Within r2SCAN+rVV10, the ligand transfer F* + SiF2Cl2 → Cl* + SiF3Cl, which hands Cl to a top Si atom (originally bonded to 3 O and 1 F) on F-covered α-cristobalite SiO2(101), 4.9 F per nm² (simulation cell with a 1.63 nm² cross-section parallel to the surface) (remark: this method missed its lab check on barriers) is found to have an E_a from the adsorbed state of 1.97 eV, a transition-state energy relative to the separated reactants of 1.61 eV, a reverse reaction barrier with the products still adsorbed of 1.83 eV and an overall energy barrier, desorption included (largest energy rise from any state to any later state) of 1.97 eV.
Within r2SCAN with HSE06 band edges, an interstitial Ru atom in rhombohedral LAO in R-3c, #167 (at the chemical-potential limit giving the lowest formation energy, Δμ(Ru) = 0 eV (elemental reference)) (remark: a lower state may be missing; an unsure finite-size correction; not checked against measurements) is found to have a defect formation energy at the valence band maximum (q = +6) of -0.08 eV, a defect formation energy at the valence band maximum (q = +5) of 0.17 eV and a defect formation energy at the valence band maximum (q = +4) of 0.50 eV.
Within HSE06+D3(BJ), a Mo vacancy near the interface of a-HfO2 on single-layer MoS2 (interface 1, 3.0 Å into the single-layer MoS2, bonded to 6 S) (remark: one site in one model; the carrier is trapped on other atoms nearby; this method missed its lab check) is found to have an isotropic Mo-95 hyperfine coupling constant of the atom with the largest spin density, charge state 0 of 12.6 MHz.
Within DD-RSH-CAM, Se on the O site in YAG (YAG) (remark: this charge state isn't settled) is found to have a r_min(Se–Al), charge state q = -1 of 2.20 Å and a selenium displacement from the lattice site in the -1 charge state of 0.25 Å.
Within r2SCAN+rVV10, the reaction Se-Se + H2S → Se-SH + H-Se of one molecule with one Se-Se bond in amorphous phase of GeSe2 (minimum over the sampled bonds of this type) (remark: barely checked against measurements; a learned potential made the glass; probably about 0.2 eV too low, to judge by coupled cluster on molecules; a higher saddle may lie on the way) is found to have a transition-state energy relative to the gas-phase molecule and pristine glass of 0.72 eV.
Within LAK on r2SCAN geometries, an O atom (bonded to 2 In and 2 Zn at 1.97 to 2.22 Å) in amorphous phase of In-Ga-Zn-O with 2:1:3 cation stoichiometry (undefected host, quenched structure no. 4) (remark: such values missed their lab check; a learned potential made the glass) is found to have an electric quadrupole coupling constant C_Q of the O-17 nucleus of -2.07 MHz.
A suspended 0.55 nm diameter [110]-oriented nanowire of ditungsten nitride in I41/amd, #141 (12-atom W8N4 repeat unit) was studied in PBEsol on rescaled r2SCAN geometries (remark: this method missed its lab check on elements' work functions; partly reconstructed from the ideal cut), where its work function Φ equals 4.19 eV.
ZrO2 (polar orthorhombic Pca2₁) doped with Be on 3.12% of the cation sublattice and charge-balanced by vacancies on 1.56% of O sites (Zr31BeO63 SQS (one configuration), (001) film strained biaxially by 0%, collective polarization reversal with role reversal of polar and spacer layers) was studied in HSE06 on r2SCAN+rVV10 geometries (remark: not checked against measurements), where its polarization reversal barrier equals 26.1 meV per formula unit.
ZrO2 (polar orthorhombic Pca2₁) doped with La on 6.25% of the cation sublattice and charge-balanced by vacancies on 1.56% of O sites (biaxially strained (-3%) (001) film, single Zr30La2O63 SQS, coherent polarization reversal through the tetragonal structure) was studied in HSE06 on r2SCAN+rVV10 geometries (remark: not checked against measurements; the tetragonal structure is distorted; the reversed state isn't stable), where its barrier to reach the tetragonal phase equals 39.3 meV per formula unit.
interstitial O in amorphous In-Ga oxide (In:Ga = 1:1) (at a site where it rests at charge 0 as a peroxide ion, with O bonded to Ga at 2.00 Å, In at 2.16 Å, and O bonded to In at 2.22 Å, In at 2.34 Å, In at 2.53 Å) was studied in r²SCAN (remark: a learned potential made the glass; not checked against measurements, and a related check on crystals missed; the RPA puts such levels lower in energy; one site in one model; includes a lasting rearrangement of the glass), where its (0/2-) transition level below the conduction band equals 1.01 eV.
A C atom (in C2H6N; bonded to 3 H and N; one of 2 alike) of reacted HfCp(NMe2)3 (split into C9H17FHfN2 (with F from the slab, with no bond to the surface) and C2H6N (on Si)) on Si(100)-(2×1) with the dangling bond of every dimer atom saturated by one F (at a coverage of 0.85/nm²) was studied in r2SCAN ΔSCF on r2SCAN+rVV10 geometries (remark: not checked against measurements; other products may be lower), where its C 1s binding energy shift vs. C bound to 3 H and N in HfCp(NMe2)3 vapor equals 0.39 eV, its initial-state contribution to the C 1s core-level shift relative to C bonded to 3 H and N in gas-phase HfCp(NMe2)3 equals 1.70 eV and its C 1s final-state shift with respect to C bonded to 3 H and N in the free HfCp(NMe2)3 molecule equals -1.31 eV.
N on O's site next to Ti on Hf's site in monoclinic HfO2 in P21/c (charge +2, spin 1/2, on the O site with 3 Hf at a mean 2.08 Å, about C1 symmetry, nucleus: O with 1 N at 1.37 Å, 2 Hf at 2.23 to 2.26 Å and 1 Ti at 2.26 Å, 1.37 Å from the atom with the most spin) was studied in HSE06, where its ¹⁷O Fermi contact term equals -11.7 MHz, its anisotropic ¹⁷O hyperfine coupling constant b (A∥ = a + 2b) equals -20.1 MHz, its ¹⁷O quadrupole coupling constant equals -11.4 MHz, its EFG asymmetry parameter η equals 0.42, its net unpaired spin inside the atomic Voronoi polyhedron equals 0.114 electrons and its l = 0 projected spin population in the atom's PAW sphere equals 0.002 electrons.
Within PBEsol, nickel in Fm-3m, #225 (under (110)[001] shear, all other stress components relaxed) (remark: not checked against measurements; in PBEsol an instability sets in before the peak) is found to have a γ_eng at τ_peak of 30 %.
Within PBEsol at r2SCAN's lattice, Al on Ga's site next to interstitial O in InGaZnO4 in P2/m (Ga and Zn ordered in rows, charge -2, C1 symmetry, local vibrational mode: the highest of 3 found about its light atoms) (remark: its lab check passed, but had no case like this; the structure may be metastable in r2SCAN) is found to have a harmonic frequency ω of 795 1/cm.
A C-on-Si antisite neighboring Mg on the Si site in 4H-silicon carbide in P63mc, #186 (4H polytype, charge 0, spin 1, on the hexagonal site of Si and the quasi-cubic site of Si, about C1 symmetry, nucleus: Mg with 4 C at 2.09 to 2.21 Å, part of the defect, 3.12 Å from the atom with the most spin) was studied in HSE06 (remark: the ground state is unsure; the isotropic part lacks core polarization), where its ²⁵Mg isotropic hyperfine coupling constant equals 4.81 MHz and its axial component b of the ²⁵Mg hyperfine tensor (A_∥ = A_iso + 2b) equals -1.50 MHz.
Within r2SCAN+rVV10, the W/o-HfO2/W stack in short circuit ((001)-oriented Pca2_1 film, (110)-oriented metal) (8 cation planes thick, bcc W strained to fit the film, abrupt single-domain model, polarization counted from cubic fluorite, with 1/2 O added and 1/2 H added for each outermost cation at its top interface, polarized toward the top interface, planes counted from the interface that the polarization points away from) (remark: not checked against measurements) is found to have an average cation charge from Bader analysis in cation layer 7 of 2.65 e and an average cation charge from Bader analysis in cation layer 8 of 2.49 e.